Simulation summary

Task: estimate the HSE06 hybrid DFT result for the (100) surface of Ir2Sn3 (C2/c) (9.9 Å film).
Answer: DOS near E_F (about ±0.2 eV) 0.312 states/eV per atom

Q: What does rev-vdW-DF2 give for a film, in (110) orientation, of Ti3WRu2 (~9 Å thick, outermost Ru replaced by Pt)?
A: The DOS near E_F (about ±0.2 eV) is 1.022 states/eV per atom.

Q: What does DFT (PBEsol) give for the (101) surface of NbRu3Ge2 (P4/mmm) (5.7 Å film)?
A: The DOS near E_F (about ±0.2 eV) is 0.830 states/eV per atom.

Q: What does DFT (PBEsol) give for a (100)-oriented Fe5Ir surface (Cmmm, orthorhombic) (film thickness 8.1 Å)?
A: The DOS near E_F (about ±0.2 eV) is 0.963 states/eV per atom, the spin polarization P close to the Fermi level is -2.49 % and the largest atomic spin magnetic moment is 2.769 Bohr magnetons.

Task: estimate the vdW-DF3-opt2 result for the (001) surface of Pd2Au3Sn2 (C2/m) (7.7 Å film).
Answer: DOS near E_F (about ±0.2 eV) 0.407 states/eV per atom

Q: What does DFT (PBEsol) give for a (101)-oriented YFeB surface (P4/nmm, tetragonal) (film thickness 12.7 Å)?
A: The DOS near E_F (about ±0.2 eV) is 1.014 states/eV per atom, the spin polarization P close to the Fermi level is -15.04 % and the largest atomic spin magnetic moment is 0.791 Bohr magnetons.

Task: estimate the DFT (PBEsol) result for the (010) surface of NbW4Mo (Amm2) (6.3 Å film) (remark: doubtful: the cells may differ in a second way, such as a distortion that only some of them made, so their differences needn't come from the stated change).
Answer: DOS near E_F (about ±0.2 eV) 0.974 states/eV per atom

Task: estimate the SOGGA result for La2Mn2CGe2 (C2/m, monoclinic).
Answer: DOS near E_F (about ±0.2 eV) 0.924 states/eV per atom

Q: What does DFT (PBEsol) give for a film, in (10-10) orientation, of Ca2YGa6 (t_film ≈ 13 Å, surface ∥ parent {11-20}_hex, Sr replacing the outermost Ca)?
A: The DOS near E_F (about ±0.2 eV) is 0.557 states/eV per atom.

Q: What does DFT (PBEsol) give for a film, in (100) orientation, of Ta2WB2 (roughly 12 angstroms thick, using the ordered phase's crystallographic axes, outermost tantalum atoms replaced by molybdenum)?
A: The DOS near E_F (about ±0.2 eV) is 0.447 states/eV per atom.

Task: estimate the OFR2 result for Cd4HgO5 (I4/m, tetragonal).
Answer: DOS near E_F (about ±0.2 eV) 0.174 states/eV per atom

Task: estimate the DFT (PBEsol) result for a (100)-oriented Y2Ge5 surface (Pmmn, orthorhombic) (film thickness 9.7 Å).
Answer: DOS near E_F (about ±0.2 eV) 0.477 states/eV per atom